Calculated properties

According to DFT (r2SCAN), AgUF6 (P42/mcm) has a formation energy of -3.2 eV/atom.
At the DFT (r2SCAN) level, RhTiGe (F-43m) shows a formation energy of -0.7 eV/atom.
At the DFT (r2SCAN) level, NiCoLi4N2 (P6/mmm) shows a formation energy of -0.4 eV/atom.
According to DFT-PBE, Zn3Cs2As3 (P-62m) has a formation energy of -0.3 eV/atom.
At the r²SCAN+rVV10 level, PbF3 (P4_2/mcm) shows a formation energy of -2.3 eV/atom.
At the DFT (r2SCAN) level, Ga2TlKRb (I4/mmm) shows a formation energy of -0.2 eV/atom.
At the DFT (r2SCAN) level, Ir2YK3O9 (P-3m1) shows a formation energy of -1.7 eV/atom.
According to r²SCAN+rVV10, ClF (P2_1/c) has a formation energy of -0.5 eV/atom.
According to DFT (r2SCAN), SnCs3F5 (I4cm) has a formation energy of -2.7 eV/atom.
According to DFT (r2SCAN), Nd2CrN3S (P4/nmm) has a formation energy of -1.4 eV/atom.
According to r²SCAN+U+rVV10, ThFeI5Br (P-1) has a formation energy of -1.0 eV/atom.
At the DFT (r2SCAN) level, CdRbBrCl2 (Imma) shows a formation energy of -1.6 eV/atom.
According to DFT (r2SCAN), PdLiO2 (C2/m) has a formation energy of -1.1 eV/atom.
According to r²SCAN+rVV10, KLaMnWO6 (P21/m) has a formation energy of -2.8 eV/atom.
At the DFT (r2SCAN) level, BaBiScHfO6 (F-43m) shows a formation energy of -2.9 eV/atom.
At the DFT (r2SCAN) level, EuBO3 (P2_1) shows a formation energy of -2.9 eV/atom.
At the r²SCAN+U level, Mo2KF7 (Fm-3m) shows a formation energy of -2.6 eV/atom.
According to r²SCAN+rVV10, AuAg2LiCl6 (P-1) has a formation energy of -0.9 eV/atom.
At the DFT-PBE level, CoDy2BaO5 (Immm) shows a formation energy of -2.7 eV/atom.
At the hybrid DFT (HSE06) level, HgHfF6 (R-3) shows a formation energy of -3.0 eV/atom.
At the DFT (r2SCAN) level, ZnP2O6 (Aea2) shows a formation energy of -2.2 eV/atom. Experimentally, ZnP2O6 (phase not stated) has a formation enthalpy of -497.9 kcal/mol (single crystal, 298.15 K).
According to r²SCAN+rVV10, HfTeSe (P3m1) has a formation energy of -1.3 eV/atom.
At the r²SCAN+rVV10 level, MnBr2·2H2O (C2/m) shows a formation energy of -1.1 eV/atom.
According to r²SCAN+rVV10, GdAgS2 (R-3m) has a formation energy of -1.5 eV/atom.